First-principles data

Task: estimate the r2SCAN molecular dynamics result for one impact of a neutral 50 eV Ar atom on free sheet of graphene (normal incidence, impact parameters 0.76 Å and 0.86 Å to two topmost C atoms, T = 0 K) (remark: one trajectory, not a mean).
Answer: closest approach of the projectile to any C atom 1.42 Å and greatest recoil energy of any of the slab's C atoms 7.56 eV